Simulation summary

With LDA on rescaled PBEsol geometries, we obtain for the open [11̄00] step on the (0001) surface of hexagonal Ru (P6₃/mmc) (unreconstructed, one layer high, from the vicinal (1 1 -2 14) surface with terraces 9.4 Å wide, mean of two alternating steps) (remark: such dipoles came out smaller than the few measured ones) a step dipole moment per period (positive if it lowers the work function) of 0.384 D.

With DFT-PBEsol, we obtain for the [11̄0] step on the (110) surface of Si₂W (C11b structure, unreconstructed, one layer high, from the vicinal (2 2 -1) surface with terraces 15.6 Å wide, lowest-energy edge termination in PBEsol at midway chemical potentials, whose least coordinated atom is Si with 5 neighbours, with 1 more Si atom per period than the crystal and its terraces would have) (remark: rough, as it depends on the slab's thickness; such dipoles came out smaller than the few measured ones) a step dipole moment per period (positive if it lowers the work function) of -0.036 D.

With LDA on rescaled PBEsol geometries, we obtain for the A-type step on the (111) surface of NiSi₂ (fluorite structure, unreconstructed, terrace ending in a whole Si-Ni-Si layer, one layer high, from the vicinal (112) surface with terraces 8.8 Å wide, second lowest-energy edge termination in PBEsol at midway chemical potentials, whose least coordinated atom is Si with 5 neighbours, with 1 more Si atom per period than the crystal and its terraces would have) (remark: rough, as it depends on the slab's thickness; such dipoles came out smaller than the few measured ones) a step dipole moment per period (positive if it lowers the work function) of -0.125 D.

Calculations on a step running parallel to [011] on Al-terminated (100) terraces of cubic AlRu (Pm3̄m) (unreconstructed, one layer high, from the vicinal (2 -1 1) surface with terraces 4.2 Å wide, third lowest-energy edge termination in PBEsol at midway chemical potentials, whose least coordinated atom is Ru with 8 neighbours, with 1 fewer Al atom per period than the crystal and its terraces would have) with LDA on rescaled PBEsol geometries (remark: such dipoles came out smaller than the few measured ones) yield a step dipole moment per period (positive if it lowers the work function) of -0.841 D.